compound, space group, case, functional, mean strain normal to the load axis [%]
B5P3As2, R3m, +3% uniaxial strain along [0001], PBEsol, -0.266